Within rev-vdW-DF2, an ordered monolayer of the amine C6H7N (R-NH2 → RNH2*, R = phenyl) on Cu(100) (clean surface) (5.26 molecules per nm², 2 per cell) (remark: not every molecule is bonded to the surface) is found to have an average number of bonds to the surface of 0.5 per molecule and a bond distance between the adsorbate N and the surface Cu of 2.22 Å.
An ordered monolayer of the phosphonic acid C6H2F5O3P (R-PO(OH)2 → RPO3H* + H*, R = pentafluorophenyl, H* on a surface anion) on bare monoclinic WO3(001) (3.69 molecules per nm², 2 per cell) was studied in rev-vdW-DF2 (remark: protons moved, so the layer isn't quite the equation's product), where its average number of bonds to the surface equals 1 per molecule and its mean molecule–substrate oxygen–tungsten bond distance equals 2.23 Å.
Within rev-vdW-DF2, an ordered monolayer of the carboxylic acid C13H10O2 (R-COOH → RCOO* + H*, R = biphenyl-4-yl, H* on a surface anion) on bare rutile SnO2(110) (3.11 molecules per nm², 2 per cell) (remark: sensitive to the slab's thickness) is found to have an average number of bonds to the surface of 1.5 per molecule and a mean molecule–substrate oxygen–tin bond distance of 2.14 Å.
Within rev-vdW-DF2, an ordered monolayer of the thiol C6HF5S (R-SH → RS* + H*, R = pentafluorophenyl, H* on a surface anion) on pristine (10-10) face of AlN (4.32 molecules per nm², 2 per cell) is found to have an average number of bonds to the surface of 2 per molecule and a mean molecule–substrate sulfur–aluminum bond distance of 2.50 Å.
An ordered monolayer of the thiol C6H6S (R-SH → RS* + ½ H2, R = phenyl) on bare CoSi2(111), ending in a Si-Co-Si trilayer (4.1 molecules per nm², 2 per cell) was studied in rev-vdW-DF2, where its average number of bonds to the surface equals 2 per molecule, its mean molecule–substrate sulfur–silicon bond distance equals 2.23 Å and its mean molecule–substrate sulfur–cobalt bond distance equals 2.36 Å.
An ordered monolayer of the phosphonic acid C6H7O3P (R-PO(OH)2 → RPO3H* + ½ H2, R = phenyl) on Ag(111) (clean surface) (3.47 molecules per nm², 1 per cell) was studied in rev-vdW-DF2, where its average number of bonds to the surface equals 3 per molecule and its mean molecule–substrate oxygen–silver bond distance equals 2.39 Å.
Within rev-vdW-DF2, an ordered monolayer of the thiol C6H6S (R-SH → RS* + H*, R = phenyl, H* on a surface anion) on adsorbate-free hexagonal-phase La2O3(0001) (4.99 molecules per nm², 2 per cell) (remark: includes a rearrangement of the surface) is found to have an average number of bonds to the surface of 4 per molecule, a mean molecule–substrate sulfur–lanthanum bond distance of 3.06 Å and a mean molecule–substrate carbon–lanthanum bond distance of 3.25 Å.